Calculated properties

HSE06 run on In₂AlP₃ (#21), neutral P interstitial, periodic cell with 24 atoms finished: calculated widest gap near the Fermi level = 0.553 eV, calculated gap between filled and empty levels = 0.000 eV